Calculated properties

InGaPAs in P3m1
functional: DFT-PBEsol
remark: without LO-TO splitting
top optical phonon: 339 cm-1

LaV2CoIr in Cmcm
functional: DFT (r2SCAN)
lowest optical phonon at the zone centre (negative if imaginary): 103.2 cm⁻¹

CoNiAg4 in P4/mmm
functional: MACE-MPA-0 (machine-learned potential)
shear modulus (Hill average): 38.99 GPa
Young's modulus (Hill average): 104.2 GPa
elastic constant C11: 184.5 GPa
elastic constant C12: 55.28 GPa
elastic constant C13: 89.83 GPa
elastic constant C33: 120.4 GPa

In2PAs in P21/m
functional: DFT (r2SCAN)
volume: 27.4 Å³/atom